Calculated properties

r²SCAN run on cubic Co2 Ni1 Si1 [Fm-3m] finished: energy of formation = -0.25 eV per atom